Formula  Functional  Calculated smallest direct gap [eV]
β-NaFeO2-type cadmium germanium nitride  DFT (r2SCAN)  1.45